First-principles data

short-circuited ZrB2(0001)/Pca2_1-Hf0.5Zr0.5O2(001)/ZrB2(0001) heterostructure with each electrode terminated by its Zr plane, 8 cation planes in the ordered alloy film, lattice mismatch taken up by straining the AlB2-type ZrB2, sharp-interface monodomain model, polarization relative to the cubic fluorite parent
functional: HSE06 band edges on the r²SCAN+rVV10 line-up
remark: this method missed its lab check; the film became distorted at an interface
electron barrier (interface that the polarization points toward): 0.73 eV